DFT-PBEsol run on cubic ScZrRuCu (space group F-43m, cubic), on the lattice of ScZrRuIr finished: average DOS within approximately ±0.2 eV of the Fermi level = 0.668 states/eV per atom, directionally averaged bare plasma frequency = 4.549 eV, ρ × λ (directional average) = 10.66 10⁻¹⁶ Ω m²